Computed values

crystal  symmetry  method  magnetic moment per atom [μB/atom]
Fe3AlSi2  P6/mmm  PBEsol  0.67